Simulation summary

Task: estimate the HSE06 + transition-state theory with a kT/h prefactor result for a dangling orbital on arsenic back-bonded to one In and two Ga atoms close to where Al2O3 meets the In0.5Ga0.5As(110) surface (1.1 Å into the In0.5Ga0.5As from interface 2, the lower (110) face of In0.5Ga0.5As against Al2O3, total charge -1, reaction: As-H + H in a bond of the channel → bare As + H2) (remark: one path at one site in one model; the bonds that change differ from those named; the products have a lower arrangement; not checked against measurements).
Answer: log10(k_reverse [s⁻¹]) at 125 °C, incl. ZPE -5.1 and log10(k_reverse [s⁻¹]) at 400 °C, incl. ZPE 2.5